Calculated properties

We ran MACE-MPA-0 (machine-learned potential) on a neutral Si vacancy (site 2 of 3) in Ge5Si3 in Pm (32-atom cell, Ge-rich) and found that its formation energy E_f is 2.14 eV.
When a neutral N vacancy (site 1 of 2) in Sc2N in R-3m (24-atom cell, N-rich) is calculated with BEEF-vdW (remark: doubtful: it includes the strain energy of another functional's geometry), the formation energy E_f is 4.36 eV.
We ran SevenNet-0 (machine-learned potential) on a neutral Hf vacancy (next to 6 N) in CrHfCN in P3m1 (48-atom cell, from the pure elements) and found that its formation energy E_f is 4.41 eV.
When V_S[0] (next to 1 Mo and 2 W) in W2TiMoS8 in Pmm2, orthorhombic (24-atom cell, from the pure elements) is calculated with rVV10, the formation energy E_f is 3.37 eV.
When Ru_Mo[0] in WMoRuIr in Pmmm, orthorhombic (32-atom cell, from the pure elements) is calculated with MACE-MPA-0 (machine-learned potential), the formation energy E_f is -0.05 eV.
When a neutral Zn vacancy (site 2 of 2) in Zn2SiGeP4 in I-4 (40-atom cell, from the pure elements) is calculated with r²SCAN+rVV10+SOC (remark: doubtful: it includes the strain energy of another functional's geometry), the formation energy E_f is 3.57 eV.
We ran GGA-PBEsol on Mn_Pt[0] in MnIrPt2 in P4/mmm, tetragonal (32-atom cell, from the pure elements) and found that its formation energy E_f is -0.12 eV.
We ran MS2 on V_Se[0] (site 2 of 2) in Pt3SSe2Te3 in Cm, monoclinic (27-atom cell, from the pure elements) (remark: doubtful: it includes the strain energy of another functional's geometry) and found that its formation energy E_f is 1.79 eV.
When a neutral V vacancy in VMnGa in I4mm (27-atom cell, from the pure elements) is calculated with r²SCAN+SOC, the formation energy E_f is 1.77 eV.
When V_Pd[0] (next to 8 Pd and 4 Pt) in RhPtPd6 in P4/mmm, tetragonal (32-atom cell, from the pure elements) is calculated with PET-MAD-S 1.6 (machine-learned potential), the formation energy E_f is 1.57 eV.
When V_K[0] in KTaN2 in I-42d, tetragonal (32-atom cell, from the pure elements) is calculated with r²SCAN, the formation energy E_f is 3.28 eV.
When Mo_Sb[0] in HfMoSb in I4/mmm, tetragonal (30-atom cell, from the pure elements) is calculated with GGA-PBEsol, the formation energy E_f is 3.25 eV.